1. amorphous InGaZnO4, O atom (bonded to 1 In and 2 Ga at 1.82 to 2.06 Å), defect-free, quenched sample 3: LAK on r2SCAN geometries (remark: such values missed their lab check; a learned potential made the glass) ¹⁷O quadrupolar coupling constant C_Q 4.22 MHz
2. amorphous mixed oxide of indium, gallium and zinc in the atomic proportions 3:2:1, O atom (bonded to 2 In and 2 Ga; 3.76 Å from the defect) at interstitial H (charge +1; as a hydroxyl; nearest metals In at 2.6 Å, Ga at 2.6 Å, In at 2.8 Å, In at 3.1 Å and In at 3.1 Å): r2SCAN (remark: not checked against measurements; a learned potential made the glass; includes a lasting rearrangement of the glass; without the cell's charged background, about 0.2 eV higher per unit of positive charge; with the core hole its sign may differ) O 1s BE shift (initial state only) vs. mean O BE of the defect-free film -0.05 eV, initial-state O 1s core-level binding energy shift relative to the same atom in the defect-free structure 0.03 eV
3. gaseous SeOF4, name: tetrafluorooxoselenium: ωB97X-D3(BJ) ZPE correction 0.395 eV, lowest harmonic vibrational frequency 125 cm-1, maximum harmonic wavenumber ν̃_max 1081 cm-1
4. the reaction C2H4* → 2 CH2* on Sc/Si-terminated ScSi(010) (axes c < a < b): rev-vdW-DF2 (remark: the program warned about an electronic state) breaking C–C bond length in the transition state 2.39 Å, magnitude of the imaginary frequency at the transition state in the rigid-slab approximation 373 cm-1, q_ads(TS), net Bader charge -1.60 e, change in forward activation energy on including zero-point energy -0.12 eV
5. scission of surface-bound NH2NH into surface-bound NH2 and NH on Mo(321): harmonic transition-state theory on r2SCAN+rVV10//rev-vdW-DF2 (remark: the same calculation in rev-vdW-DF2 missed its lab check on barriers) 200 °C forward rate constant, log10(k/s⁻¹) 8.3, 300 °C forward rate constant, log10(k/s⁻¹) 9.3, 400 °C forward rate constant, log10(k/s⁻¹) 9.9, log10 kb (s⁻¹ per site, unit coverages) at 300 °C -18.0
6. B2 IrAl in Pm-3m, crystal structure from r2SCAN: r2SCAN ρλ at constant λ 24.0 ×10⁻¹⁶ Ω m²
7. atomic H coadsorbed with 7.9 preadsorbed CO per nm² on Ru(0001), slab cell with a surface area of 1.02 nm²: rev-vdW-DF2 net Bader charge of the adsorbate -0.24 e, adsorption-induced work function shift Δφ 0.12 eV, highest-frequency harmonic mode of the adsorbate 1143 cm-1
8. low-cristobalite SiO2 (101) facet terminated by single silanols at 4.9/nm², C atom (in a molecule with no bond to the surface; bonded to O and 2 C; one of 2 alike) of intact adsorbed hexafluoroacetylacetone (enol), surface concentration Γ = 0.61 nm⁻²: HSE06 ΔSCF on r2SCAN+rVV10 geometries (remark: not checked against measurements; less sure, as electrons probably drifted into a level that the hole pulls down) BE(C 1s) minus that of C bonded to O and 2 C in H(hfac) gas with non-H neighbors at 1.31, 1.36 and 1.52 Å -0.08 eV
9. monoclinic ZrO2(001) on amorphous SiO2, mean line of the regular O atoms inside the monoclinic ZrO2 in a stack: HSE06 ΔSCF (remark: one small model of the interface) core-level O 1s binding energy (from the valence band maximum of monoclinic ZrO2, calibrated to one measured line) 527.24 eV
10. gas-phase dissociation WEtF5⁺ → WF5⁺ + C2H5: ωB97M-V//ωB97X-D3(BJ) (remark: not checked against measurements) D(0 K) 1.33 eV
11. aluminum nitride in P6_3mc, ordered alloy formed by replacing 1 out of every 8 Al atoms with C, WZ structure, P3m1 Al7CN8 cell, charge state q = 0, tension ∥ [0001], other σij = 0: r2SCAN (remark: run without spin, though a magnetic state lies lower at the highest stress) relative change in volume ΔV/V0 under 8.4% tensile strain 5.7 %
12. m-hafnium dioxide, Co_i defect, charge +3, spin 1, about Ci symmetry, nucleus: Hf with 7 O at 2.03 to 2.24 Å, 3.0 Å from the atom with the most spin, mean of 2 alike: DD-PBE0 on HSE06 geometries N↑ − N↓ in the atom's Voronoi cell 0.001 electrons
13. dissociative attachment of a free electron to GeF2Br2 (gas phase, products GeF2Br⁻ and Br): r2SCAN-D4//ωB97X-D3(BJ) (remark: not checked against measurements) thermodynamic threshold (T = 0 K) -0.44 eV
14. a-Si3N4 with an areal density of 4.3 per nm² for NH2 and 4.3 per nm² for NH, reaction [C5H7O2]* + RuCp2 → C5H5* + [C5H7O2]Ru(C5H5) (RuCp2 = bis(cyclopentadienyl)ruthenium) at a full inhibitor layer of acetylacetone (enol) (bound by Hacac + NH2* → C5H7O2* + NH3; 3.4 per nm²), less one molecule per cell,, 10 Pa gas pressure, 1.16 nm² cell: transition-state theory on ωB97M-V//r2SCAN+rVV10 (remark: not checked against measurements; from a constrained structure, not a true saddle; its edge-sharing tetrahedra may be unusually reactive; one patch of a glass that a learned potential made; the slab has a lower form; with estimated vibrations) log k (base 10, k in s⁻¹) for the surface reaction from the adsorbed state at 250 °C -44.3
15. gaseous IrO2, name: iridium dioxide: ωB97X-D3(BJ) ZPE correction 0.137 eV
16. silicon in Fd-3m, Ni interstitial at the interstitial-type Frank partial dislocation, Burgers vector 1/3⟨111⟩, line along ⟨110⟩, fault plane (111), core structure: 5/7 ring, with every atom fourfold, one defect per 15.4 Å of line: HSE06 on r2SCAN geometries (remark: the same calculation in r2SCAN missed its lab check) segregation energy to the dislocation with EF at VBM + 0.19 eV, sign chosen so that positive means attraction 0.71 eV, segregation energy to the dislocation with EF at VBM + 0.8 eV, sign chosen so that positive means attraction 0.71 eV
17. rutile TiO2 with 2 Al for Ti and 1 O vacancy in 8 formula units, lowest arrangement found, (101) film at -1% biaxial strain, space group P1, the ideal rutile cell's axes, single domain at 0 K and fixed strain: PBEsol (remark: the same calculation in r2SCAN+rVV10 missed its lab check; undoped rutile TiO2 comes out much too soft) ΔD/(ε0 ΔE) normal to the film between E = ±1 MV/cm 64.4, induced polarization along the film normal at E = 1 MV/cm (stiffer bias polarity) 5.40 μC/cm², out-of-plane energy storage density at 1 MV/cm (stiffer polarity) 2.63 J/cm³
18. fluorine at a Σ5 coincidence-site-lattice symmetric tilt boundary in fcc Rh, (210) plane and [001] tilt axis, interstitial, 1.24 solute atoms/nm²: PBEsol + Landauer transport (remark: the same calculation in r2SCAN missed its lab check on pure metals' clean boundaries; may not be converged) RA_doped − RA_clean 0.033 fΩ m², area-normalized resistance 0.351 fΩ m², mean electron reflectivity 45.1 %, areal Landauer conductance 1.286 ×10¹⁵ S/m²
19. Ga2S3 analogue of monolayer α-In2Se3, under +4% biaxial strain, relaxed from a polar initial structure, fourfold-coordinated metal at the bottom and sixfold-coordinated metal on top: HSE06 on r2SCAN+rVV10 geometries (remark: not checked against measurements) calculated energy gap 2.35 eV
20. adsorbed Mo(NH2)F on β-phase Mo2N(001) with a mixed Mo–N termination: r2SCAN+rVV10//rev-vdW-DF2 (remark: the same calculation in rev-vdW-DF2 missed its lab check) formation energy referenced to solid Mo and gas-phase HF, NH3 and H2 -1.84 eV
21. the gas-phase dissociative ionization e⁻ + Sn(OtBu)3 → Sn(OtBu)2⁺ + OtBu + 2 e⁻: ωB97M-V//ωB97X-D3(BJ) (remark: not checked against measurements) thermodynamic threshold (T = 0 K) 9.90 eV
22. amorphous In-Ga-Zn oxide (In:Ga:Zn = 1:1:4), O atom (bonded to 2 Ga and 1 Zn; 4.00 Å from the defect) at an O vacancy holding two H (charge 0; as two H on metals; the missing O was bonded to 4 Zn; nearest metals Zn at 1.9 Å, Zn at 2.0 Å, Zn at 2.1 Å, Zn at 2.1 Å and Zn at 3.7 Å): r2SCAN (remark: such values missed their lab check; a learned potential made the glass; includes a lasting rearrangement of the glass) ¹⁷O quadrupolar coupling constant C_Q 5.18 MHz, asymmetry ηQ of the quadrupole coupling tensor 0.10
23. wurtzite Al0.75Sc0.25N doped with Hf (18.8% of cation sites), charge-compensated by cation vacancies (6.25% of cation sites), zero stress, one Al24Sc12Hf9N48 special quasirandom structure (SQS): r2SCAN (remark: the same calculation in r2SCAN+rVV10 missed its lab check) in-plane optical dielectric constant (perpendicular to c) 5.39, extraordinary component of the high-frequency dielectric tensor, E ∥ c 5.87
24. amorphous mixed oxide of indium, gallium and zinc in the atomic proportions 1:3:2, O atom (bonded to 1 In, 1 Ga and 1 Zn; 3.31 Å from the defect) at an O vacancy (charge 0; the missing O was bonded to 3 In and 1 Ga; nearest metals Ga at 1.7 Å, In at 2.2 Å, In at 2.5 Å, In at 2.6 Å and Zn at 3.1 Å): r2SCAN (remark: such values missed their lab check; a learned potential made the glass) ¹⁷O quadrupolar coupling constant C_Q 5.71 MHz, asymmetry ηQ of the quadrupole coupling tensor 0.46
25. a free-standing (011) film of 4 cation layers cut from monoclinic (P21/c) Hf0.5Zr0.5O2, Hf and Zr in alternate planes, bare: r2SCAN+rVV10 (remark: not checked against measurements) avg. cation Bader charge, cation layer no. 1 from surface, avg. of both faces 2.58 e, avg. cation Bader charge, cation layer no. 2 from surface, avg. of both faces 2.65 e
26. unsupported (112) nanosheet comprising 3 cationic layers of t-ZrO2 (P42/nmc), Miller indices referred to a 3.6 × 3.6 × 5.2 Å cell, clean surface, symmetry-constrained: r2SCAN+rVV10 (remark: not checked against measurements; keeps its phase only while its symmetry is held; the k-mesh can miss a band edge) mean electron affinity χ of the two faces, referenced to the bulk conduction band minimum 1.89 eV
27. third intermediate in the aqueous cleavage of the In-P bond of In(OH)2(H2O)-PH2 (a cluster model of InP) by acetic acid, 3 further explicit waters, etchant at 1 mol/L, a path on which the metal first binds the new group; at this point: with the bond whole and a new group other than water on the metal: B3LYP-D4/C-PCM distance between the central In and the leaving P 2.732 Å
28. protonolysis reaction TaF5 + (CH3)2NNH2 → Ta(CH3N(CH3)NH)F4 + HF in the gas phase: CCSD(T)//ωB97X-D3(BJ) (remark: the same calculation in ωB97M-V missed its lab check on transition metals' reaction enthalpies) molar reaction enthalpy ΔrH at T = 298 K 4.2 kJ mol⁻¹
29. native oxide of molybdenum, modeled as amorphous MoO3 with 4.1 OH per nm², reaction [C2H5O]* + Hf(NMe2)4 → NMe2* + [C2H5O]Hf(NMe2)3 (Hf(NMe2)4 = tetrakis(dimethylamido)hafnium) at a full inhibitor layer of ethanol (bound by EtOH + OH* → C2H5O* + H2O; 3.4 per nm²), less one molecule per cell,, 10 Pa gas pressure, 1.46 nm² cell: transition-state theory on optB88-vdW//r2SCAN+rVV10 (remark: not checked against measurements; a higher saddle may lie on the way; a structure isn't fully relaxed; from a constrained structure, not a true saddle; one patch of a glass that a learned potential made; with estimated vibrations) log k (base 10, k in s⁻¹) for the surface reaction from the adsorbed state at 250 °C 8.6
30. the reaction HBr* → Br* + H* on Si-terminated C54-TiSi2(111): harmonic transition-state theory on RPBE//rev-vdW-DF2 (remark: the saddle is mainly another motion than the bond's breaking) 200 °C forward rate constant, log10(k/s⁻¹) 11.6, 300 °C forward rate constant, log10(k/s⁻¹) 11.6, 400 °C forward rate constant, log10(k/s⁻¹) 11.6, log10 kb (s⁻¹ per site, unit coverages) at 300 °C 4.0, log10 of the reaction probability per incident gas molecule at 300 °C -3.3
31. free pair of neutral calcium and indium atoms, lowest electronic state found, interaction energy divided by the bare nuclear Coulomb repulsion: scalar-relativistic r2SCAN (remark: not checked against measurements) screening function at r = 0.25 Å 0.180, screening function at r = 0.3 Å 0.142, screening function at r = 0.35 Å 0.112, screening function at r = 0.4 Å 0.0898, screening function at r = 0.45 Å 0.0732, screening function at r = 0.5 Å 0.0607
32. gas-phase reaction Hf(NMe2)3(OMe) → HfH(NMe2)3 + HCHO: r2SCAN-D4//PBE0-D3(BJ) (remark: not checked against measurements) ΔH(298 K) of reaction 258.0 kJ mol⁻¹